Calculated properties

| formula | space group | case | functional | remark | result |
|---|---|---|---|---|---|
| trigonal hafnium platinum sulfide (HfPt3S8) | P-3m1 | - | MACE-MPA-0+D3(BJ) (machine-learned potential) | - | softest optical mode frequency at q = 0 (negative if unstable) 19.85 cm^-1 |
| PbSnSeTe | R-3m | - | PBEsol | doubtful: differences from other cells or methods may come from unequal k-meshes, smearings or other settings; without LO-TO splitting | top zone-centre optical mode 145 cm^-1 |
| rhombohedral Ti2Ge5C7 | R3m | (0001)-plane biaxial strain: +2.4%, cell clamped out of plane | r2SCAN | without LO-TO splitting | top zone-centre optical mode 749 cm^-1 |
| monoclinic AgTl4Br3I2 | C2/m | - | r2SCAN | - | hole effective mass m_h* harmonically averaged over directions 0.980 m_e |
| trigonal magnesium cadmium fluoride (MgCd2F6) | P-31m | - | rMS-RPBEl | - | mean atomic volume 14.1 Å^3/atom |
| hexagonal TiAuAl intermetallic | P-6m2 | - | GAM | - | mean atomic volume 16.7 Å^3/atom |
| rhombohedral strontium nickel germanide (Sr2NiGe) | R3m | - | r2SCAN | - | intrinsic resistivity at 300 K 55.7 μΩ-cm |
| tetragonal indium gallium aluminum sulfide (In2GaAlS4) | I-4 | - | PET-MAD-S 1.6 (machine-learned potential) | - | mean atomic volume 24.4 Å^3/atom |